- one H atom on free-standing pristine monolayer 1H-WS2: transition-state theory on RPBE-D3(0) on r2SCAN+rVV10 geometries (remark: not checked against measurements; bonds of the sheet break open; the atom probably desorbs more easily than it passes; rough, by a factor of ten or more; no tunnelling) log_10[k(25 °C)/s⁻¹] for crossing the sheet-penetration barrier from the site where it lands -2.1, log_10[k(400 °C)/s⁻¹] for crossing the sheet-penetration barrier from the site where it lands 6.4